{"compound": "ordered In₀.₆Ga₀.₄N", "space_group": "R3m, no. 160", "method": "DFT-r2SCAN", "density [g/cm³]": 6.623, "⟨dNN⟩ [Å]": 2.025, "lattice parameter a [Å]": 3.391, "c [Å]": 41.84, "mean distance d_avg of the 4 nearest atoms from the N site [Å]": 2.084}
{"compound": "Zr3WIn2C2", "space_group": "P3m1", "method": "optB86b-vdW", "atomic volume [Å3/atom]": 17.1}